First-principles data

freestanding HfO2 membrane with (-111) faces and 5 cation layers, derived from the monoclinic P21/c polymorph, NH3 adsorbed on both faces, 1 per 44 Å² on each by r2SCAN+rVV10 (remark: not checked against measurements; sensitive to the arrangement of H) => magnitude of the vacuum potential step across the slab 0.00 eV, ionization energy shift with respect to the bare film (referenced to the bulk band edge, average of both faces) -1.59 eV
a free-standing (100) film of 6 cation layers cut from non-polar orthorhombic (Pbcn) Hf0.5Zr0.5O2, indexed on a 4.9 × 5.7 × 5.2 Å cell, Hf and Zr in alternate planes, with 2 H2O taken up on each face per 30 Å² cell by r2SCAN+rVV10 (remark: not checked against measurements; sensitive to the arrangement of H) => magnitude of the vacuum potential step across the slab 0.00 eV, ionization energy shift with respect to the bare film (referenced to the bulk band edge, average of both faces) -0.43 eV
a free-standing (001) film of 6 cation layers cut from θ (C2/m) Al2O3, indexed on a 11.8 × 2.9 × 5.6 Å cell, 2×1 cell, with 5 H2O taken up on each face per 34 Å² cell by PBEsol on r2SCAN+rVV10 geometries (remark: not checked against measurements; some molecules are loosely bound and turn easily; sensitive to the arrangement of H) => magnitude of the vacuum potential step across the slab 0.01 eV
a free-standing (100) film of 6 cation layers cut from rutile (P42/mnm) SnO2, 2×1 cell, with 1 NH3 taken up on each face per 30 Å² cell by LDA on r2SCAN+rVV10 geometries (remark: not checked against measurements; sensitive to the arrangement of H) => magnitude of the vacuum potential step across the slab 0.00 eV
a free-standing (112) film of 8 cation layers cut from tetragonal (P42/nmc) ZrO2, indexed on a 3.6 × 3.6 × 5.2 Å cell, with 1 H2O taken up on each face per 37 Å² cell by r2SCAN on r2SCAN+rVV10 geometries (remark: not checked against measurements; it may have no barrier to the lower form; sensitive to the arrangement of H; only metastable) => magnitude of the vacuum potential step across the slab 0.01 eV
free-standing TiO2(101) thin film (rutile, P42/mnm, 6 cation layers), 2×1 in-plane cell, uptake of 2 NH3 per face per 50 Å² by r2SCAN on r2SCAN+rVV10 geometries (remark: not checked against measurements; sensitive to the arrangement of H) => magnitude of the vacuum potential step across the slab 0.00 eV
free-standing β-Ga2O3 (-201) slab (C2/m phase) with 6 cation layers, indexed using lattice parameters 12.2, 3.0 and 5.8 Å, 2×1 simulation cell, 1 H2O per 45 Å² added to each of the two surfaces by LDA on r2SCAN+rVV10 geometries (remark: not checked against measurements; sensitive to the arrangement of H) => magnitude of the vacuum potential step across the slab 0.01 eV